orthorhombic Ta₃P₄ (space group Imm2, no. 44)
functional: r²SCAN
density: 9.77 g/cm³
energy above competing phases: 294 meV/atom
cohesive energy: 5.94 eV/atom
states at Fermi level: 0.47 per eV per atom

tetragonal In₂Ba₃O₆ (space group I4/mmm, no. 139), (001) face
functional: r²SCAN
surface energy: 0.7 J/m2

monoclinic TiRb₄O₄ (space group C2/c, no. 15)
functional: HSE
calculated band gap: 4.2 eV

monoclinic Ti₅HfN₅ (space group C2/m, no. 12)
functional: r²SCAN
energy of formation: -1.8 eV/atom

monoclinic MoTa₁₂O₃₃ (space group C2, no. 5)
functional: r²SCAN
shear modulus: 79 GPa
Young's modulus: 209 GPa

hexagonal digallium trisulfide (space group P6₁, no. 169)
functional: r²SCAN
energy of formation: -0.8 eV/atom
measured: Ga2S3 (Cc): formation enthalpy = -122.8 kcal/mol (298 K)

TiTa2C3 (space group Immm), (130) surface
functional: r²SCAN
work function: 3.5 eV

CdSb2O6 (space group P321)
functional: r²SCAN
energy of formation: -1.5 eV/atom